Simulation summary

orthorhombic zirconium tin nitride (Zr3SnN) in Cmcm, point defect Ti_Sn, 1 in 6 by DFT-PBEsol => substitution energy 1.8 eV
monoclinic tin germanide (SnGe5) in Cm, point defect As_Sn, 1 in 6 by hybrid DFT (HSE06) (remark: doubtful: it includes the strain energy of another functional's geometry) => substitution energy 0.6 eV
Cs2ZrO3 in Cmcm, Ta substituting for Zr, 1 in 6 by optB86b-vdW (remark: doubtful: it includes the strain energy of another functional's geometry) => substitution energy 2.5 eV
orthorhombic strontium rhodium nickel antimonide (Sr2Rh4NiSb3) in C222, point defect Ag_Rh (site 2 of 3), 1 in 12 by PET-OMat-S (machine-learned potential) => substitution energy 1.1 eV
TiFe4Zn in F-43m, Ag substituting for Zn, 1 in 4 by DFT-PBEsol (remark: doubtful) => substitution energy 0.8 eV
tetragonal Nb-Pd-Zn compound NbPd14Zn in P4/mmm, point defect Co_Pd (site 1 of 5), 1 in 28 by DFT-PBEsol => substitution energy 0.4 eV
cubic gold tin antimonide (AuSnSb) in P2_13, point defect Se_Sb, 1 in 8 by PET-OMat-S (machine-learned potential) => substitution energy -0.3 eV
monoclinic palladium diselenide in P2_1/c, point defect Co_Pd, 1 in 12 by r2SCAN+rVV10 (remark: doubtful: it includes the strain energy of another functional's geometry) => substitution energy 0.9 eV
tetragonal gadolinium oxychloride in P4/nmm, point defect S_Cl, 1 in 8 by DFT-PBEsol => substitution energy 2.9 eV
orthorhombic potassium calcium chloride in Cmcm, point defect Bi_Ca, 1 in 6 by hybrid DFT (HSE06) (remark: doubtful: it includes the strain energy of another functional's geometry) => substitution energy 6.2 eV
Hf3Zr2S9Se in P3m1, Cl substituting for S (site 7 of 9), 1 in 27 by r2SCAN+rVV10 (remark: doubtful: it includes the strain energy of another functional's geometry) => substitution energy 0.0 eV
chalcostibite CuSbS2 in Pnma, In substituting for Cu, 1 in 8 by PET-OMAD-S+D3(BJ) (machine-learned potential) => substitution energy 0.5 eV
tetragonal cadmium mercury selenide (CdHgSe2) in I-42d, point defect Bi_Se, 1 in 16 by r2SCAN+SOC (remark: doubtful: it includes the strain energy of another functional's geometry) => substitution energy 1.9 eV
tetragonal Rh-Sn compound RhSn2 in I4/mcm, point defect As_Sn, 1 in 16 by MACE-MPA-0 (machine-learned potential) => substitution energy 0.5 eV
orthorhombic tantalum iridium silicide (TaIrSi) in Pnma, point defect Sc_Ta, 1 in 8 by r2SCAN+rVV10 => substitution energy -0.9 eV
TaNbCo3Cu in Amm2, W substituting for Ta, 1 in 6 by r2SCAN-L (remark: doubtful: it includes the strain energy of another functional's geometry) => substitution energy 0.6 eV
ZrTiSn2Se8 in P3m1, Pb substituting for Sn (site 2 of 2), 1 in 6 by PET-OMat-S+D3(BJ) (machine-learned potential) => substitution energy 1.1 eV
L10 NiPt in P4/mmm, point defect Nb_Ni, 1 in 16 by PET-OMat-S (machine-learned potential) => substitution energy -1.8 eV
tetragonal lead tin sulfide (Pb7SnS8) in P4/mmm, point defect P_S (site 3 of 4), 1 in 16 by DFT (LDA) (remark: doubtful: it includes the strain energy of another functional's geometry) => substitution energy 1.9 eV
rhombohedral PtNi3GeSi3 in R3, point defect Co_Pt, 1 in 4 by hybrid DFT (HSE06) => substitution energy 0.1 eV
Mo3Se4 in R-3, Ag substituting for Mo, 1 in 12 by DFT (LDA) (remark: doubtful: it includes the strain energy of another functional's geometry) => substitution energy 1.7 eV
cubic Ti-Ir-Co-Al compound TiIrCoAl in F-43m, point defect Ni_Ir, 1 in 8 by AM05 (remark: doubtful: it includes the strain energy of another functional's geometry) => substitution energy 0.9 eV
tetragonal Rh-Au-In compound Rh5AuIn4 in P4/mmm, point defect Ag_Rh (next to 8 In and 6 Rh), 1 in 20 by N12 (remark: doubtful: it includes the strain energy of another functional's geometry) => substitution energy 1.2 eV
ThCr2Si2-type GdIr2Si2, point defect Ga_Si, 1 in 10 by DFT (r2SCAN) (remark: not the ground state) => substitution energy 0.7 eV
tetragonal LaRh2B2N in I4/mmm, point defect Cl_N, 1 in 5 by DFT-PBEsol => substitution energy 1.9 eV
tetragonal MgCdSSe in P4/mmm, point defect Ga_Mg, 1 in 8 by DFT-PBEsol => substitution energy 2.2 eV
cubic Ta-Fe-Rh-Zn compound TaFeRhZn in F-43m, point defect W_Ta, 1 in 8 by OFR2 (remark: doubtful: it includes the strain energy of another functional's geometry) => substitution energy 1.4 eV
rhombohedral Sr-Mg-Pd-Ag compound SrMgPdAg in R3m, point defect Pt_Pd, 1 in 8 by MACE-MPA-0 (machine-learned potential) => substitution energy -0.4 eV
antiperovskite Sr3SnO, point defect Ca_Sr, 1 in 24 by TM (remark: doubtful: it includes the strain energy of another functional's geometry) => substitution energy -0.1 eV
SnGeO4 in Cmmm, Ga substituting for Ge, 1 in 8 by hybrid DFT (HSE06) (remark: doubtful: it includes the strain energy of another functional's geometry) => substitution energy 2.2 eV
triclinic cesium indium sulfide (Cs4In2S5) in P-1, point defect Rb_Cs (3-fold site), 1 in 16 by DFT-PBEsol => substitution energy 0.1 eV
cubic Ti-Co-Cu compound Ti2CoCu in Fm-3m, point defect Zn_Cu, 1 in 8 by hybrid DFT (HSE06) => substitution energy 0.0 eV